Computed values

crystal, symmetry, case, theory, remark, result
PdSe, P63mc, -, RPA@r2SCAN, -, ΔHf 0.0 eV atom⁻¹
orthorhombic Mo2RhNi5, "Amm2, #38", -, PET-OMat-S (machine-learned potential), -, ΔHf -0.1 eV atom⁻¹
Pd2Cu3Au3, P2/m, -, MACE-MPA-0 (machine-learned potential), -, volume 15 A^3/atom
Rh4Pt6NiRu, P-1, -, vdW-DF2, -, total magnetic moment per atom 0.0 μB per atom
monoclinic AlBPSb, "Pm, #6", -2% biaxial strain parallel to (001), PET-OMAD-S (machine-learned potential), -, E_strain 7.676 meV atom⁻¹; direction-averaged in-plane stress σip (positive for tension) -3.281 GPa
tetragonal H4Pb2CuO4Br2, "P4mm, #99", -, SevenNet-l3i5 (machine-learned potential), -, B0 27 GPa
cubic MgMoF6, "Fm-3m, #225", -, TASK, -, total magnetic moment per atom 0.3 μB per atom
tetragonal CoPt4Fe3, "I4/mmm, #139", -, PBEsol, not the ground state; doubtful, density ρ 15.71 g cm⁻³; mean NN distance 2.648 Å; unit-cell edge length a 3.783 Å; lattice parameter c 14.87 Å; mean Fe-site bond distance (CN = 12) 2.661 Å